## ordered Sc0.25Ga0.25Al0.5N (space group C2/m)
HSE12s results
calculated band gap: 3.26 eV

## SrIrIn (space group Pnma)
BLYP results
formation energy: -0.53 eV/atom